DFT results

[DFT (PBEsol)] ZnPt2In in Pmm2, on the lattice of MgPt2In (remark: without LO-TO splitting): highest optical phonon frequency at Γ = 172 1/cm
[DFT (r2SCAN)] lanthanum nickel aluminum germanide (LaNiAl4Ge2) in R-3m, no. 166 (remark: without LO-TO splitting): highest optical phonon frequency at Γ = 336 1/cm
[DFT (PBEsol)] intermetallic W5Al in P4/mmm, no. 123, constrained to the Cr5Al lattice (remark: without LO-TO splitting): highest optical phonon frequency at Γ = 489 1/cm
[DFT (PBEsol)] barium strontium indium oxide (BaSr2InO) in P4/mmm, no. 123 (remark: without LO-TO splitting): highest optical phonon frequency at Γ = 205 1/cm
[DFT (r2SCAN)] Cs2Y2S3Te in P3m1, no. 156, (0001)-plane biaxial strain: -3% (remark: without LO-TO splitting): highest optical phonon frequency at Γ = 305 1/cm
[DFT (PBEsol)] beta-SrCN2 in R-3m, at 8 GPa (remark: without LO-TO splitting): highest optical phonon frequency at Γ = 2116 1/cm
[DFT-LDA] niobium monoxide in Pm-3m, no. 221 (remark: without LO-TO splitting): highest optical phonon frequency at Γ = 529 1/cm
[DFT (PBEsol)] CsRbTeF6 in P3, no. 143, (0001)-plane biaxial strain: -0.5% (remark: without LO-TO splitting): highest optical phonon frequency at Γ = 505 1/cm
[PET-OMat-S (machine-learned potential)] lanthanum molybdenum nitride (LaMoN2) in P4/mmm, no. 123 (remark: without LO-TO splitting): highest optical phonon frequency at Γ = 545 1/cm
[DFT (PBEsol)] Al5PAsSb3 in Imm2, no. 44, P = 2 GPa (remark: without LO-TO splitting): highest optical phonon frequency at Γ = 396 1/cm
[DFT (PBEsol)] ScTaO4 in I41/a (remark: without LO-TO splitting): highest optical phonon frequency at Γ = 790 1/cm
[PET-OMat-S (machine-learned potential)] Cd4Cu in I4/mmm (remark: without LO-TO splitting): highest optical phonon frequency at Γ = 148 1/cm